DFT results

Within RPBE//r²SCAN+rVV10, the reaction SiH3(g) + Cl* → SiH3Cl(g) (abstraction by a radical) at a surface Si atom on Si(111) covered with adsorbed chlorine (1.15 nm² cell) (remark: not checked against measurements) is found to have an energy of adsorption of the unreacted species (exothermic taken as negative) of 0.06 eV, an overall reaction energy ΔE (isolated reactants → isolated products) of -0.81 eV, an energy of the adsorbed products relative to the separated reactants, prior to desorption of -0.67 eV and a desorption energy E_des of the gaseous product of -0.14 eV. The etch step (*O)Si(OH)3 + H2O(g) → *OH + Si(OH)4(g) (H2O breaking the last Si-O back bond, with a neighbouring group of the surface as the proton's relay; once the site has reacted with 2 H2O) on (101)-oriented α-cristobalite SiO2 with 4.9 single surface silanol groups per square nanometer (1.63 nm² cell) was studied in RPBE//r²SCAN+rVV10 (remark: not checked against measurements), where its adsorption energy of the pre-reaction complex (negative if exothermic) equals -0.34 eV, its overall reaction energy (isolated reactants to isolated products) equals -0.08 eV, its overall reaction energy at the best site identified (reactants and products both separated) equals -0.15 eV, its ΔE (separated reactants → adsorbed products) equals -0.33 eV and its desorption energy of the gas-phase product equals 0.25 eV.